Simulation summary

Langmuir–Hinshelwood step MoO₂I₂* + BH₂* → MoO₂I* + BH₂I* on Mo(110)
functional: RPBE//rev-vdW-DF2
remark: no saddle, and the path may rise further; a reactant or product has no intact minimum
top of the proposed energy profile, referenced to the individually adsorbed reactants: 1.47 eV